compound, space group, system, theory, remark, result
rutile VO2, P42/mnm, "(100) surface, 4.6 Å film", DFT (PBEsol), -, net magnetic moment μ 0.33 μB/atom
Mg₃Ag₅, "C222, orthorhombic", -, DFT (r2SCAN), doubtful: it includes the strain energy of another functional's geometry, formation enthalpy -0.15 eV per atom